| crystal | space group | system | method | remark | result |
|---|---|---|---|---|---|
| a free-standing (112) film of 8 cation layers cut from tetragonal (P42/nmc) Hf0.5Zr0.5O2 | - | indexed on a 3.6 × 3.6 × 5.2 Å cell, Hf and Zr in alternate planes, 2×1 cell, bare | r2SCAN+rVV10 | the same calculation in HSE06 missed its lab check; it may have no barrier to the lower form; only metastable; the k-mesh can miss a band edge | average bulk-referenced IP of the two surfaces 7.18 eV |
| a bilayer of WSSe (S-W-Se from the bottom) on MoSe2 in AbA CaC stacking | - | sites lettered from the bottom, anions in capitals, strained to a common lattice | r2SCAN+rVV10 | not checked against measurements | valence band maximum at the Γ point with respect to the top-surface vacuum level -4.727 eV; layer-resolved VBM weight (layer 1, numbered bottom to top) 53 %; layer-resolved VBM weight (layer 2, numbered bottom to top) 47 %; E_C(K) − E_vac,top -3.636 eV; CBM weight on layer 1 from the bottom 0.00 %; CBM weight on layer 2 from the bottom 100 % |
| Nb3Ni2Si | Fd-3m | crystal structure from r2SCAN | HSE06 | - | ρ₀λ product (constant mean free path approximation) 33.4 ×10⁻¹⁶ Ω m² |
| amorphous In-Ga-Zn oxide (In:Ga:Zn = 1:1:4) | - | Zn atom (bonded to 5 O; to 4 O without the defect; 2.59 Å from the defect) at interstitial H (charge -1; as a hydroxyl; nearest metals Zn at 2.5 Å, In at 2.5 Å, Zn at 2.6 Å, Zn at 2.6 Å and In at 2.7 Å) | r2SCAN | not checked against measurements; a learned potential made the glass; it may ionize in a larger cell; metals trap two of the electrons, and in HSE06 such forms are almost never as stable as charge +1; includes a lasting rearrangement of the glass; without the cell's charged background, about 0.2 eV higher per unit of positive charge; with the core hole its sign may differ | initial-state Zn 1s core-level shift (CLS) from the mean Zn binding energy in the defect-free film -0.16 eV; Zn 1s binding energy shift in the initial-state approximation, relative to the same atom without the defect -0.05 eV |
| gaseous WCl4(NH2) | - | name: amidotetrachlorotungsten | binary-encounter-Bethe (BEB) theory on Hartree-Fock orbitals with an ωB97M-V threshold | not checked against measurements; Hartree-Fock's electronic state may differ from DFT's | peak total electron-impact ionisation cross-section 18.3 Å²; electron kinetic energy at the ionisation cross-section peak (E_peak) 74 eV |
| gas-phase reaction Cr(CO)5(CNMe) → Cr(CO)5 + CNMe | - | CNMe: methyl isocyanide | PBE0-D3(BJ) | - | d_reactant(Cr-C), leaving ligand 1.949 Å; Σ(Wiberg-Mayer bond orders) to the leaving ligand 0.62; k_rel (relaxed force constant) of the bond undergoing dissociation 203 N/m; q_Bader(leaving ligand) in the reactant -0.04 e; vertical electronic dissociation energy (unrelaxed fragments) 210 kJ mol⁻¹ |
| InGaZnO4 quenched into the amorphous state at 270 K ps⁻¹ | - | In atom (neighbours O at 2.02, 2.03, 2.15, 2.32 and 2.42 Å; nearest metal In at 3.12 Å; 2.77 Å from the defect) at an O vacancy (charge +1; the missing O was bonded to 3 In and 1 Ga; nearest metals In at 2.1 Å, In at 2.3 Å, Ga at 2.7 Å, In at 2.8 Å and In at 3.6 Å) | r2SCAN | not checked against measurements; a learned potential made the glass; it may ionize in a larger cell; this method's Ga and In couplings were 30 to 70% too small in two measured radicals; the isotropic part lacks core polarization; this form is never the stable one in HSE06 | ¹¹⁵In hyperfine tensor average (A_xx + A_yy + A_zz)/3 239 MHz; principal hyperfine parameter A_ii of ¹¹⁵In (smallest in magnitude) 237 MHz; intermediate-magnitude principal value of the ¹¹⁵In hyperfine tensor 239 MHz; A_max(¹¹⁵In) (hyperfine principal value of largest magnitude) 241 MHz |
| Si0.5Ge0.5(100)-(2×1), with one H on each dimer atom | - | band of the symmetric Hf-N stretch of N bonded to two C and Hf (mixed with the rock of CH3 bonded to N; one mode per cell) at the reacting site after the step Si-H* + Hf(NMe2)4 → Si-Hf(NMe2)3* + HNMe2, 1.2 nm² cell | PBEsol | one random arrangement of the alloy; the product may have lower forms | wave number (harmonic) 521 cm⁻¹ |
| polar orthorhombic (Pca21) Hf0.5Zr0.5O2 with In on 12.5% of the cation sites and compensating vacancies on 3.12% of the O sites | - | stress-free, one SQS (Hf14Zr14In4O62), homogeneous switching, polar layers become spacers and spacers become polar | HSE06 on r2SCAN+rVV10 geometries | - | computed energy gap (at the transition state) 4.96 eV |
| wurtzite-type Zn0.67Mg0.33O(0001) capacitor with Nb-terminated NbN(111) electrodes at zero bias | - | 8-cation-layer film, minority cations ordered in zigzag chains, rocksalt NbN electrodes strained to the film lattice, monodomain | r2SCAN+rVV10 | not checked against measurements | second in-plane principal strain ε_2 of the electrode lattice-matched to the film (tension positive) 4.0 %; upper principal value of the electrode's lattice-mismatch strain when fitted to the film (positive if stretched) 4.0 % |
| bare C54-TiSi2(001) | - | surface Ti atom (bonded to H and 8 Si; level with the adsorbate-free surface's top heavy atom) beside reacted SiHMe3 (split into C3H9Si (on Si and Ti) and H (on Si and Ti)), coverage 0.64 per nm² | RPBE ΔSCF on r2SCAN+rVV10 geometries | its lab check passed, but had no case like this; the thin slab distorts; the surface is metastable, as it has a lower form; other products may be lower | Ti 2p3/2 binding energy shift relative to the substrate peak 0.45 eV |
| dissociation of cyclo[CH(SiCl3)CHCHCHCH]* into cyclo[CH(SiCl2)CHCHCHCH]* and Cl* on the Si-terminated (011) surface of MnP-type RhSi (axes b < a < c) | - | - | RPBE//rev-vdW-DF2 | - | transition-state energy relative to the adsorbed reactant 1.37 eV; saddle-point energy with respect to the gaseous reactant 0.90 eV |